Computed values

At the r2SCAN level, hexagonal Ag5Sr [P6/mmm, No. 191] (+3% isotropic strain within the (11-20) plane) (remark: doubtful) shows an E_strain of 11.36 meV atom⁻¹.
At the PET-OMat-S (machine-learned potential) level, cubic RuTeZr [F-43m, No. 216] (+2.4% strain along [111], no Poisson relaxation) shows an E_strain of 8.599 meV atom⁻¹ and a σ (uniaxial, tension positive) of 5.391 GPa.
At the PBEsol level, tetragonal PbSe2Sn [P4/mmm, No. 123] (+1.6% isotropic strain within the (001) plane) shows an E_strain of 6.067 meV atom⁻¹ and an average in-plane stress (tensile positive) of 2.153 GPa.
At the LDA level, β-As2Te3 (-1.5% uniaxial strain parallel to [0001]) shows an E_strain of 0.733 meV atom⁻¹ and a σ (uniaxial, tension positive) of -0.584 GPa.